Nb2WMo intermetallic (#225) by HSE06 hybrid DFT -> volume 16.5 Å³ per atom